Computed values

Q: What does r2SCAN give for an O atom (bonded to 2 In and 1 Ga; 2.96 Å from the defect) at an O vacancy holding one H (charge +1; as H on metal; the missing O was bonded to 2 In and 1 Zn; nearest metals In at 2.1 Å, Zn at 2.5 Å, In at 2.6 Å, Zn at 2.9 Å and Zn at 3.7 Å) in a-InGaZnO$_4$ at a low density of 4.75 g/cm³ (remark: such values missed their lab check; a learned potential made the glass)?
A: The C_Q(¹⁷O) is 6.28 MHz and the EFG asymmetry parameter η is 0.38.